Calculated properties

We ran DFT (PBE) on TaSiC2 (P63mc) (remark: doubtful: it includes the strain energy of another functional's geometry) and found that its heat of formation is 0.07 eV per atom.
When B2 cesium bromide is calculated with PET-OMat-S (machine-learned potential), the heat of formation is -1.88 eV per atom. Experimentally, it has a formation enthalpy of -405.6 kJ/mol (single crystal, 298.15 K).
We ran rVV10 on WMoSe2S2 (P-6m2, No. 187) (2 + 2 superlattice) and found that its heat of formation is -0.73 eV per atom.
When Co2Ni2SiGe3 (Pm, No. 6) (1 + 1 superlattice) is calculated with MACE-MPA-0 (machine-learned potential), the bulk elastic modulus is 152 GPa.
We ran SevenNet-0 (machine-learned potential) on AlB2P2As (I-4m2, No. 119) and found that its heat of formation is -0.22 eV per atom.
When a two-dimensional crystal of BiSbSe3 (two layers, parallel, Se over Se) is calculated with r2SCAN meta-GGA (remark: doubtful), the IP is 5.71 eV.
We ran DFT-LDA on AgYTe2 (I-42d, No. 122) (remark: doubtful) and found that its hole effective mass mh* harmonically averaged over directions is 1.214 m_0.
We ran DFT (PBE) on Mg2AuAgZnCd (P3m1, No. 156) (2 + 2 superlattice) and found that its heat of formation is -0.23 eV per atom.